Within r2SCAN meta-GGA, Cu8O11 (Fdd2) is found to have a formation energy per atom of -0.6 eV per atom.

Within r2SCAN meta-GGA, rhombohedral C₂TaV (R3̄m) (spin-paired calculation) is found to have a crystal density of 10.54 g cm⁻³ and a total DOS at the Fermi energy of 0.382 per eV per atom.

rhombohedral Ag₃Cl₆Ru (R3̄) was studied in r2SCAN+rVV10, where its V/N equals 21 Å^3/atom.

Within r2SCAN+rVV10, Al2RhSe5 (P21/m) is found to have a V/N of 24 Å^3/atom.

Within r2SCAN meta-GGA, the tetragonal Co₂FeRh₂ (111) surface (P4/m) (remark: perhaps lowered by a distortion) is found to have an E_surf of 2.3 J m⁻².

Within r2SCAN meta-GGA, trigonal Mg₅Si (P3̄m1) is found to have a V/N of 22 Å^3/atom.

tetragonal Al₈Fe₄Hf (I4/mmm) was studied in r2SCAN meta-GGA, where its crystal density equals 5.67 g cm⁻³, its energy relative to the most stable decomposition products equals -38 meV per atom, its atomisation energy per atom equals 4.50 eV per atom and its total DOS at the Fermi energy equals 0.40 per eV per atom.

Within r2SCAN meta-GGA, rhombohedral CsGeI₃ (R3m) is found to have a crystal density of 4.37 g cm⁻³, an energy relative to the most stable decomposition products of -19 meV per atom and an atomisation energy per atom of 2.60 eV per atom.

monoclinic Mo₅P₃ (Pm) was studied in r2SCAN+rVV10, where its crystal density equals 8.30 g cm⁻³, its energy relative to the most stable decomposition products equals 106 meV per atom, its atomisation energy per atom equals 5.52 eV per atom and its total DOS at the Fermi energy equals 0.51 per eV per atom.

Within r2SCAN+U, orthorhombic GaInO₆V₂ (Pna2₁) is found to have a V/N of 11 Å^3/atom.

Bi6IrO12 (R-3) was studied in r2SCAN meta-GGA, where its formation energy per atom equals -1.1 eV per atom.

the cubic FeGaNi₂ (331) surface (Fm3̄m) was studied in r2SCAN meta-GGA, where its work function equals 4.4 eV.